[PBEsol] AuSn(100) (space group Pnma, No. 62), 8.7 Å thick film: average nearest-neighbor distance ⟨d_NN⟩ = 2.752 Å, z_max − z_min of the slab's atomic positions = 6.849 Å, min. internuclear distance = 2.735 Å